compound  system  method  remark  result
pristine (100) surface of TiN  reaction PhCOOH → C7H5O2* + H* (by O-H scission, with the H going to the surface's N; PhCOOH = benzoic acid), 1.16 nm² cell  r²SCAN+rVV10  -  product-state length of the newly formed H–N bond 1.03 Å
amorphous Si2N2O (1.7 NH2/nm², 3.4 OH/nm², 3.4 NH/nm²)  reaction Ge2H6 → Ge2H5* + H* (with the H going to the surface's N or O, opening one of the surface's Si-N bonds), 1.18 nm² cell  r²SCAN+rVV10  its edge-sharing tetrahedra may be unusually reactive; one patch of a glass that a learned potential made; the slab has a lower form  product-state length of the newly formed H–N bond 1.01 Å; product-state length of the newly formed Ge–Si bond 2.39 Å
OH-terminated a-MoO3 (4.1 OH/nm²) as a model for molybdenum native oxide  reaction O-H* + Mo(NtBu)2(NMe2)2 → O-Mo(NtBu)(NHtBu)(NMe2)2* (Mo(NtBu)2(NMe2)2 = bis(tert-butylimido)bis(dimethylamido)molybdenum), 1.46 nm² cell  r²SCAN+rVV10  one patch of a glass that a learned potential made  product-state length of the newly formed H–N bond 1.02 Å; product-state length of the newly formed Mo–O bond 2.32 Å
(0001) surface of β-Si3N4 bearing 6.0 Si-H bonds and 6.0 NH groups per square nanometer  reaction aniline → NHPh* + H* (by N-H scission, opening one of the surface's Si-N bonds), 1.50 nm² cell  r²SCAN+rVV10  -  product-state length of the newly formed H–N bond 1.01 Å; product-state length of the newly formed N–Si bond 1.75 Å